SrAg6Al4Ge2O12 (space group C2/m), compare: mixture
functional: RPBE against the same mixture relaxed again
energy in RPBE above the mixture of its competing phases: 27 meV per atom

Ga3O4 (space group C2/m), compare: mixture
functional: RPBE against the same mixture
energy in RPBE above the mixture of its competing phases: -24 meV per atom